Simulation summary

Crystal & Symmetry & System & Theory & Remark & Result & experiment \\
\hline
orthorhombic P1 Sc1 Zr2 & Cmcm & substitutional antimony on the phosphorus site ($\mathrm{Sb_{P}}$), 1 in every 6 substituted & DFT (PBEsol) & - & energy of substitution 1.77 eV & - \\
AgAlO2 & Pna21 & (100) surface, 8.0 Å film & DFT-LDA & doubtful: it includes the strain energy of another functional's geometry & surface energy σ 1.55 J m-2 & - \\
monoclinic Mo2 S6 Ti1 & Cm & two-dimensional structure, 1 layer thick & HSE06+D3(BJ) & - & computed VBM–CBM gap 0.61 eV & - \\
orthorhombic Mg2 O4 Si1 & Cmc2$_1$ & - & MVS & - & computed largest E$_g$ near the Fermi energy 6.096 eV; computed ε(lowest unoccupied) − ε(highest occupied) 6.096 eV & Mg2 O4 Si1 (forsterite, Pnma): optical gap = 7.5 eV (single crystal, onset of absorption, possibly excitonic, band gap may be higher, optical transmission) \\
orthorhombic Rb2 S4 Zn3 & Ibam & neutral sulfur monovacancy ($\mathrm{V_{S}}$), supercell of 36 atoms & HISS & - & computed largest E$_g$ near the Fermi energy 3.500 eV; computed ε(lowest unoccupied) − ε(highest occupied) 3.500 eV & - \\
rhombohedral Cu1 Pt2 Zn1 & R$\bar{3}$m & (11$\bar{2}$0) slab, t$_{film}$ = 5.5 Å & HSE06 hybrid DFT & - & electronic DOS in a window of about ±0.2 eV centered on the Fermi energy 0.272 states/eV per atom & - \\
rhombohedral Cl2 Mg2 Te1 & R$\bar{3}$m & - & HSE06+D3(BJ) & - & computed largest E$_g$ near the Fermi energy 2.003 eV; computed ε(lowest unoccupied) − ε(highest occupied) 2.003 eV & - \\
monoclinic Bi2 Rh1 Ti4 & C2/c & neutral bismuth antisite on the rhodium site ($\mathrm{Bi_{Rh}}$), supercell of 28 atoms & r2SCAN+SOC & - & electronic DOS in a window of about ±0.4 eV centered on the Fermi energy 1.007 states/eV per atom & - \\
monoclinic F2 O2 Rb1 & C2/m & (1 0 0) slab, t$_{film}$ = 10.0 Å & DFT (PBEsol) & - & electronic DOS in a window of about ±0.2 eV centered on the Fermi energy 0.561 states/eV per atom & - \\
hexagonal In1 Mo3 S3 & P6$_3$/m & (0001) slab, t$_{film}$ = 6.6 Å & DFT (PBEsol) & - & work function 4.31 eV & - \\
monoclinic Au1 Pd6 Sb2 & C2/m & neutral gold monovacancy ($\mathrm{V_{Au}}$), 36-atom host supercell, chemical potentials taken from the elemental phases & r2SCAN meta-GGA & - & formation energy E$_f$ -0.09 eV & - \\
triclinic Cr1 N3 Sr2 & P$\bar{1}$ & (0 0 1) slab, t$_{film}$ = 6.0 Å & HSE06 hybrid DFT & - & computed E$_g$^dir 2.502 eV & - \\
NbS2 & P-6m2 & sheet, 1 layer & v2-sregTM & - & computed VBM–CBM gap 0.00 eV & bulk NbS2 (phase not stated): band gap = 0 eV (a metal, no gap) \\
tetragonal ordered Sn$_{0.5}$Ge$_{0.0625}$Si$_{0.4375}$ & P$\bar{4}$ & neutral silicon self-interstitial ($\mathrm{Si_{i}}$), 32-atom host supercell, chemical potentials taken from the elemental phases & PET-OMAD-S (machine-learned potential) & - & formation energy E$_f$ 2.35 eV & - \\
InSnBi & P3m1 & - & TM & doubtful: it includes the strain energy of another functional's geometry & E$_f$ 0.00 eV atom⁻¹ & - \\
Pd5Ag7 & C2/m & (100) surface, 12.9 Å film & WC & - & work function 4.92 eV & - \\